Calculated properties

formula; case; theory; remark; result
Ge(100)-(2×1):H,SH (one of each per dimer, SH at the same end of every dimer in a row); band of the symmetric C-H stretch of CH3 bonded to N (6 modes per cell) at the reacting site after the step S-H* + Hf(NMe2)4 → S-Hf(NMe2)3* + HNMe2, supercell cross-section 1.3 nm²; DFT (PBEsol); "not checked against measurements; the product may have lower forms; rough, from few k-points"; sum of the two in-plane components of the infrared intensity per cell 520 km/mol
reaction H2* + O* → OH* + H* on Si-terminated Mo3Si(110) precovered with 14.8 Si per nm²; cell cross-section 1.35 nm^2; harmonic transition-state theory on rev-vdW-DF2; "this method missed its lab check on clean surfaces' barriers; the surface itself rearranges; the layer has a lower arrangement that the search missed; the barrier may be too high, as the path starts above the reactants' lowest state; a lower path, on which other bonds change too, may exist"; "log₁₀(k1/s⁻¹), forward step, per site with θ = 1 for each adsorbed reactant, T = 200 °C -11.8; log₁₀(k1/s⁻¹), forward step, per site with θ = 1 for each adsorbed reactant, T = 300 °C -8.2; log₁₀(k1/s⁻¹), forward step, per site with θ = 1 for each adsorbed reactant, T = 400 °C -5.6; log10 kb (s⁻¹ per site, unit coverages) at 300 °C -0.3"